First-principles data

formula	symmetry	theory	result	expt.
ZrSi$_2$O$_6$	C2/c	Boltzmann equation in r2SCAN	r2SCAN BTE coherent share of κ$_{lat}$ at 300 K 3.77 %; κ$_L$,max/κ$_L$,min (r2SCAN, 300 K) 1.64; minimum over directions of the r2SCAN lattice thermal conductivity (LTC) at 300 K 7.28 W/m-K; r2SCAN average phonon linewidth-to-frequency ratio at 300 K 1.2 %; average lattice thermal conductivity at 300 K from the Boltzmann transport equation with r2SCAN 9.09 W/m-K	-
Ca$_2$ZnSe$_3$	Cc	Boltzmann equation in r2SCAN+rVV10	r2SCAN BTE coherent share of κ$_{lat}$ at 300 K 10.91 %; ratio of maximum to minimum directional lattice thermal conductivity at 300 K from the Boltzmann transport equation with the r2SCAN functional 1.41; lowest directional κ$_L$ at 300 K (r2SCAN+vdW) 1.50 W/m-K; mean ratio of phonon line width to phonon frequency at 300 K (DFT-BTE, r2SCAN) 1.96 %; average lattice thermal conductivity at 300 K from the Boltzmann transport equation with r2SCAN 1.80 W/m-K	-
SrCa$_2$Y$_6$O$_{12}$	P$\bar{6}$	Boltzmann equation in r2SCAN	r2SCAN BTE coherent share of κ$_{lat}$ at 300 K 36.65 %; ratio of maximum to minimum directional lattice thermal conductivity at 300 K from the Boltzmann transport equation with the r2SCAN functional 2.23; lowest directional κ$_L$ at 300 K (r2SCAN, phonon BTE) 1.28 W/m-K; mean ratio of phonon line width to phonon frequency at 300 K (DFT-BTE, r2SCAN) 6.17 %; κ$_l$,avg at T = 300 K (r²SCAN) 1.81 W/m-K	-
silver orthogermanate (Ag$_4$GeO$_4$)	P4$_2$/n	Boltzmann equation in r2SCAN	r2SCAN BTE coherent share of κ$_{lat}$ at 300 K 32.57 %; ratio of maximum to minimum directional lattice thermal conductivity at 300 K from the Boltzmann transport equation with the r2SCAN functional 1.61; lowest directional κ$_L$ at 300 K (r2SCAN, phonon BTE) 0.60 W/m-K; mean ratio of phonon line width to phonon frequency at 300 K (DFT-BTE, r2SCAN) 6.00 %; average lattice thermal conductivity at 300 K from the Boltzmann transport equation with r2SCAN 0.85 W/m-K	-
ilmenite sodium antimonate	-	Boltzmann equation in r2SCAN+rVV10	r2SCAN BTE coherent share of κ$_{lat}$ at 300 K 2.06 %; ratio of maximum to minimum directional lattice thermal conductivity at 300 K from the Boltzmann transport equation with the r2SCAN functional 3.82; lowest directional κ$_L$ at 300 K (r2SCAN, phonon BTE) 3.34 W/m-K; mean ratio of phonon line width to phonon frequency at 300 K (DFT-BTE, r2SCAN) 1.29 %; average lattice thermal conductivity at 300 K from the Boltzmann transport equation with r2SCAN 9.62 W/m-K; r²SCAN+rVV10 κ$_l$,avg at T = 300 K and grain size d = 20 nm 3.5 W/m-K	-
La3GaO6	Cmc21	Boltzmann equation in r2SCAN	r2SCAN BTE coherent share of κ$_{lat}$ at 300 K 11.48 %; ratio of maximum to minimum directional lattice thermal conductivity at 300 K from the Boltzmann transport equation with the r2SCAN functional 1.65; minimum over directions of the r2SCAN lattice thermal conductivity (LTC) at 300 K 2.54 W/m-K; mean ratio of phonon line width to phonon frequency at 300 K (DFT-BTE, r2SCAN) 2.58 %; average lattice thermal conductivity at 300 K from the Boltzmann transport equation with r2SCAN 3.23 W/m-K	-
Ga$_2$SnTe	I$\bar{4}$2d	Boltzmann equation in r2SCAN+rVV10	r2SCAN BTE coherent share of κ$_{lat}$ at 300 K 1.65 %; ratio of maximum to minimum directional lattice thermal conductivity at 300 K from the Boltzmann transport equation with the r2SCAN functional 1.15; lowest directional κ$_L$ at 300 K (r2SCAN, phonon BTE) 8.45 W/m-K; mean ratio of phonon line width to phonon frequency at 300 K (DFT-BTE, r2SCAN) 1.20 %; average lattice thermal conductivity at 300 K (r2SCAN+rVV10) 9.31 W/m-K	-
ilmenite-type MgSnO3	R-3	Boltzmann equation in r2SCAN	r2SCAN BTE coherent share of κ$_{lat}$ at 300 K 2.00 %; ratio of maximum to minimum directional lattice thermal conductivity at 300 K from the Boltzmann transport equation with the r2SCAN functional 1.07; lowest directional κ$_L$ at 300 K (r2SCAN, phonon BTE) 13.11 W/m-K; mean ratio of phonon line width to phonon frequency at 300 K (DFT-BTE, r2SCAN) 1.20 %; average lattice thermal conductivity at 300 K from the Boltzmann transport equation with r2SCAN 13.75 W/m-K; mean phonon thermal conductivity κ$_{ph}$ at 300 K and 20 nm grain size calculated with the r2SCAN functional 4.06 W/m-K	MgSnO3 (phase not stated): thermal conductivity = 0.0761 W/(cm K) (317.3 K, bulk density 5.18 g/cm3, water absorption 0.26%)
antiperovskite Sr3SbN	Pm-3m	Boltzmann equation in r2SCAN+rVV10	r2SCAN BTE coherent share of κ$_{lat}$ at 300 K 7.15 %; ratio of maximum to minimum directional lattice thermal conductivity at 300 K from the Boltzmann transport equation with the r2SCAN functional 1.00; lowest directional κ$_L$ at 300 K (r2SCAN, phonon BTE) 2.78 W/m-K; mean ratio of phonon line width to phonon frequency at 300 K (DFT-BTE, r2SCAN) 3.39 %; average lattice thermal conductivity at 300 K from the Boltzmann transport equation with r2SCAN 2.78 W/m-K	-
ordered AgIn$_{0.5}$Al$_{0.5}$Se$_2$	I$\bar{4}$	Boltzmann equation in r2SCAN	r2SCAN BTE coherent share of κ$_{lat}$ at 300 K 16.19 %; ratio of maximum to minimum directional lattice thermal conductivity at 300 K from the Boltzmann transport equation with the r2SCAN functional 1.16; lowest directional κ$_L$ at 300 K (r2SCAN, phonon BTE) 0.60 W/m-K; mean ratio of phonon line width to phonon frequency at 300 K (DFT-BTE, r2SCAN) 5.26 %; average lattice thermal conductivity at 300 K from the Boltzmann transport equation with r2SCAN 0.66 W/m-K	-
ordered AlSb$_{0.5}$As$_{0.5}$	I$\bar{4}$2d	Boltzmann equation in r2SCAN+rVV10	r2SCAN BTE coherent share of κ$_{lat}$ at 300 K 1.00 %; ratio of maximum to minimum directional lattice thermal conductivity at 300 K from the Boltzmann transport equation with the r2SCAN functional 1.08; lowest directional κ$_L$ at 300 K (r2SCAN, phonon BTE) 39.49 W/m-K; mean ratio of phonon line width to phonon frequency at 300 K (DFT-BTE, r2SCAN) 0.20 %; average lattice thermal conductivity at 300 K (r2SCAN+rVV10) 41.64 W/m-K	-
Zn$_2$GaO$_2$N	Cmc2$_1$	Boltzmann equation in r2SCAN	r2SCAN BTE coherent share of κ$_{lat}$ at 300 K 0.66 %; ratio of maximum to minimum directional lattice thermal conductivity at 300 K from the Boltzmann transport equation with the r2SCAN functional 1.21; lowest directional κ$_L$ at 300 K (r2SCAN, phonon BTE) 33.18 W/m-K; mean ratio of phonon line width to phonon frequency at 300 K (DFT-BTE, r2SCAN) 1.01 %; average lattice thermal conductivity at 300 K from the Boltzmann transport equation with r2SCAN 36.92 W/m-K	-
tetragonal lanthanum oxyfluoride	-	Boltzmann equation in r2SCAN	r2SCAN BTE coherent share of κ$_{lat}$ at 300 K 3.00 %; ratio of maximum to minimum directional lattice thermal conductivity at 300 K from the Boltzmann transport equation with the r2SCAN functional 1.76; lowest directional κ$_L$ at 300 K (r2SCAN, phonon BTE) 4.78 W/m-K; mean ratio of phonon line width to phonon frequency at 300 K (DFT-BTE, r2SCAN) 2.40 %; κ$_l$,avg at T = 300 K (r²SCAN) 7.19 W/m-K	-
2H-tungsten ditelluride	-	Boltzmann equation in r2SCAN+D4	r2SCAN BTE coherent share of κ$_{lat}$ at 300 K 0.00 %; average lattice thermal conductivity at 300 K from the Boltzmann transport equation with r2SCAN 16.45 W/m-K; mean relative phonon linewidth at 300 K (dispersion-corrected r2SCAN) 0.4 %; lowest directional κ$_L$ at 300 K (r2SCAN+vdW) 1.50 W/m-K; ratio of maximum to minimum directional lattice thermal conductivity at 300 K from the Boltzmann transport equation with the r2SCAN functional 15.94	-
ordered InSb$_{0.75}$As$_{0.25}$	I$\bar{4}$2m	Boltzmann equation in r2SCAN+rVV10	r2SCAN BTE coherent share of κ$_{lat}$ at 300 K 1.00 %; mean ratio of phonon line width to phonon frequency at 300 K (DFT-BTE, r2SCAN) 1.30 %	-
ordered Mg$_{0.25}$Hg$_{0.25}$Zn$_{0.5}$S	I$\bar{4}$2m	Boltzmann equation in r2SCAN	r2SCAN BTE coherent share of κ$_{lat}$ at 300 K 3.42 %; ratio of maximum to minimum directional lattice thermal conductivity at 300 K from the Boltzmann transport equation with the r2SCAN functional 1.35; minimum over directions of the r2SCAN lattice thermal conductivity (LTC) at 300 K 2.88 W/m-K; mean ratio of phonon line width to phonon frequency at 300 K (DFT-BTE, r2SCAN) 1.82 %; average lattice thermal conductivity at 300 K from the Boltzmann transport equation with r2SCAN 3.55 W/m-K	-
Al$_2$BiSb	P$\bar{4}$m2	Boltzmann equation in r2SCAN+rVV10	r2SCAN BTE coherent share of κ$_{lat}$ at 300 K 0.00 %; ratio of maximum to minimum directional lattice thermal conductivity at 300 K from the Boltzmann transport equation with the r2SCAN functional 1.29; lowest directional κ$_L$ at 300 K (r2SCAN, phonon BTE) 20.34 W/m-K; mean ratio of phonon line width to phonon frequency at 300 K (DFT-BTE, r2SCAN) 0.30 %; average lattice thermal conductivity at 300 K (r2SCAN+rVV10) 24.3 W/m-K	-
Sr$_4$PdO$_6$	R$\bar{3}$c	Boltzmann equation in r2SCAN	r2SCAN BTE coherent share of κ$_{lat}$ at 300 K 10.41 %; ratio of maximum to minimum directional lattice thermal conductivity at 300 K from the Boltzmann transport equation with the r2SCAN functional 1.29; lowest directional κ$_L$ at 300 K (r2SCAN, phonon BTE) 3.45 W/m-K; mean ratio of phonon line width to phonon frequency at 300 K (DFT-BTE, r2SCAN) 1.87 %; average lattice thermal conductivity at 300 K from the Boltzmann transport equation with r2SCAN 3.78 W/m-K	-
LaTaN3	P21/c	Boltzmann equation in r2SCAN	r2SCAN BTE coherent share of κ$_{lat}$ at 300 K 6.95 %; ratio of maximum to minimum directional lattice thermal conductivity at 300 K from the Boltzmann transport equation with the r2SCAN functional 1.46; lowest directional κ$_L$ at 300 K (r2SCAN, phonon BTE) 4.65 W/m-K; mean ratio of phonon line width to phonon frequency at 300 K (DFT-BTE, r2SCAN) 1.59 %; average lattice thermal conductivity at 300 K from the Boltzmann transport equation with r2SCAN 5.37 W/m-K	-
Mg$_4$Sb$_2$O$_9$	P$\bar{3}$c1	Boltzmann equation in r2SCAN	r2SCAN BTE coherent share of κ$_{lat}$ at 300 K 4.34 %; ratio of maximum to minimum directional lattice thermal conductivity at 300 K from the Boltzmann transport equation with the r2SCAN functional 1.05; lowest directional κ$_L$ at 300 K (r2SCAN, phonon BTE) 10.78 W/m-K; mean ratio of phonon line width to phonon frequency at 300 K (DFT-BTE, r2SCAN) 1.14 %; average lattice thermal conductivity at 300 K from the Boltzmann transport equation with r2SCAN 10.95 W/m-K; mean phonon thermal conductivity κ$_{ph}$ at 300 K and 20 nm grain size calculated with the r2SCAN functional 3.34 W/m-K	-
Cu2MgSiS4	Pmn21	Boltzmann equation in r2SCAN+rVV10	r2SCAN BTE coherent share of κ$_{lat}$ at 300 K 3.45 %; ratio of maximum to minimum directional lattice thermal conductivity at 300 K from the Boltzmann transport equation with the r2SCAN functional 1.32; lowest directional κ$_L$ at 300 K (r2SCAN, phonon BTE) 4.22 W/m-K; mean ratio of phonon line width to phonon frequency at 300 K (DFT-BTE, r2SCAN) 2.51 %; average lattice thermal conductivity at 300 K from the Boltzmann transport equation with r2SCAN 4.97 W/m-K	-
SrAgO$_2$	C2/m	Boltzmann equation in r2SCAN	r2SCAN BTE coherent share of κ$_{lat}$ at 300 K 3.60 %; ratio of maximum to minimum directional lattice thermal conductivity at 300 K from the Boltzmann transport equation with the r2SCAN functional 1.30; lowest directional κ$_L$ at 300 K (r2SCAN, phonon BTE) 5.02 W/m-K; mean ratio of phonon line width to phonon frequency at 300 K (DFT-BTE, r2SCAN) 1.90 %; average lattice thermal conductivity at 300 K from the Boltzmann transport equation with r2SCAN 5.54 W/m-K; mean phonon thermal conductivity κ$_{ph}$ at 300 K and 20 nm grain size calculated with the r2SCAN functional 2.81 W/m-K	-
CaWO4	I41/a	Boltzmann equation in r2SCAN	r2SCAN BTE coherent share of κ$_{lat}$ at 300 K 12.74 %; ratio of maximum to minimum directional lattice thermal conductivity at 300 K from the Boltzmann transport equation with the r2SCAN functional 1.10; lowest directional κ$_L$ at 300 K (r2SCAN, phonon BTE) 2.65 W/m-K; mean ratio of phonon line width to phonon frequency at 300 K (DFT-BTE, r2SCAN) 2.76 %; average lattice thermal conductivity at 300 K from the Boltzmann transport equation with r2SCAN 2.84 W/m-K	thermal conductivity = 4.6 W/(m K) (single crystal)
In$_2$SnO$_5$	I4$_1$/amd	Boltzmann equation in r2SCAN	r2SCAN BTE coherent share of κ$_{lat}$ at 300 K 22.44 %; ratio of maximum to minimum directional lattice thermal conductivity at 300 K from the Boltzmann transport equation with the r2SCAN functional 2.52; lowest directional κ$_L$ at 300 K (r2SCAN, phonon BTE) 1.23 W/m-K; mean ratio of phonon line width to phonon frequency at 300 K (DFT-BTE, r2SCAN) 6.52 %; κ$_l$,avg at T = 300 K (r²SCAN) 2.47 W/m-K	-